Calculated properties

## AgAuAl (Fmm2)
r2SCAN meta-GGA results
volume: 16 Å³/atom

## Li2SrSnSe4 (I-42m)
r2SCAN meta-GGA results
volume: 26 Å³/atom

## Sc4TiN4 (I4/m)
DFT (PBEsol) results
volume: 12 Å³/atom

## AgZn2BO4 (I222)
r2SCAN meta-GGA results
volume: 10 Å³/atom

## Pt3Cu7 (C2/m)
MEAM (force field) results
volume: 13 Å³/atom

## Sr2MgIn2 (P4/mbm)
PET-OMat-S (machine-learned potential) results
volume: 34 Å³/atom

## ZnHg2Se2Te (P1)
Stillinger-Weber (force field) results
volume: 28 Å³/atom

## NbV3Mo2Si2 (Pmm2)
PET-OMat-S (machine-learned potential) results
volume: 14 Å³/atom